Calculated properties

DFT (r2SCAN) predicts that a (101)-oriented ordered ZnSn₀.₅Si₀.₅P₂ surface [I4̄] (remark: may be polar) has a surface formation energy of 1.1 J m-2.
DFT (r2SCAN) gives the (112) surface of TaMnSi [Pnma] a surface formation energy of 2.5 J m-2.
OFR2 gives Pt₈AlGe₇ [Pm] a magnetic moment of 0.0 μB/atom.
DFT (r2SCAN) predicts that TaNiB [Cmcm] has a G of 165 GPa and an E-modulus of 412 GPa.
RPBE predicts that HfMoCo₂Si₂ [Pmn2₁] (remark: +0.14 eV on another face) has a RPBE adsorption energy of H relative to that of NH₂ of -0.08 eV.
DFT (r2SCAN) predicts that the (100) surface of Tl2MgO4 [Fd-3m] has a surface formation energy of 0.9 J m-2.
DFT (r2SCAN) predicts that ordered Mg₀.₇Cd₀.₃O [P4/mmm] has a bulk modulus K of 153 GPa.
DFT (r2SCAN) gives the (100) surface of Cu2InAlSe2S2 [P1] a surface formation energy of 0.5 J m-2.